{"compound": "cluster of 2 Pt atoms on Si(111) with each top Si atom bonded to one CH3", "system": "most stable configuration found, no reaction with the surface", "method": "rev-vdW-DF2", "remark": "the same calculation in r2SCAN+rVV10 missed its lab check; rests on an intact structure that is metastable against reacting with the surface", "formation energy per atom with respect to bulk metal [eV]": 3.53}